DFT results

Calculations on a 2D form of TiPt2S2Se4 (uniaxial Δa/a0 = -2%, with a the shortest lattice vector) with GGA-PBEsol (remark: doubtful) yield an ionization potential of 5.3 eV.